{"formula": "As in place of one Mo atom in the top plane of the Mo(111) surface", "xc": "RPBE on rescaled rev-vdW-DF2 geometries", "remark": "the same calculation in rev-vdW-DF2 missed its lab check on pure metals", "substitutional impurity formation energy (μ_As set by gaseous AsH₃ minus 3/2 H₂, μ_Mo by bulk solid Mo) [eV]": -2.45, "energy change on moving the impurity to this site from an equivalent site 5.2 Å below the surface [eV]": -2.83}